Computed values

Ni3Al in Pm-3m, interstitial S, under 1 bar of S2, if no compound forms
functional: r²SCAN
remark: not checked against measurements; run without spin, though r2SCAN would give the crystal moments
log₁₀ ceq (dissolved S atoms per host atom, T = 100 °C): -15.4
log₁₀ ceq (dissolved S atoms per host atom, T = 400 °C): -11.3
log₁₀ ceq (dissolved S atoms per host atom, T = 800 °C): -9.3

Ti in P6_3/mmc, S at an interstitial site, S2 partial pressure of 1 bar, provided no compound precipitates
functional: r²SCAN+rVV10 on rescaled r²SCAN geometries
remark: not checked against measurements; beyond the dilute limit, so only a formal value
log₁₀ ceq (dissolved S atoms per host atom, T = 100 °C): 32.6
log₁₀ ceq (dissolved S atoms per host atom, T = 400 °C): 15.7
log₁₀ ceq (dissolved S atoms per host atom, T = 800 °C): 8.0